First-principles data

According to PBEsol, ordered SnS0.375Se0.5Te0.125 (P4/mmm) has a heat of formation of -0.41 eV/atom. According to r2SCAN, AgZnNbO4 (I-4) (+1.5% biaxial strain in the (001) plane) has an electron band mass of 0.61 m_e. At the HSE06 level, Pd2CuSn (Fm-3m) (at 4 GPa) shows a computed E_gap of 0.00 eV. According to r2SCAN, Ni3GeS4 (Amm2) has an average volume per atom of 16.6 Å3/atom. According to HSE06, Rh2CoGe (I4/mmm) has a computed E_gap of 0.00 eV. According to LDA, NbPt4Se8Te2 (P3m1) (remark: doubtful: it includes the strain energy of another functional's geometry) has a heat of formation of -0.38 eV/atom. At the MS-B86bl level, MoRh8 (I4/mmm) (-3% (001) biaxial strain, out-of-plane dimension fixed) shows a DOS within ~0.2 eV of EF of 0.885 states/eV per atom. At the PET-OMat-S (machine-learned potential) level, Mg4Ta2Pd3Pt3 (P4/mmm) shows a K0 of 125 GPa.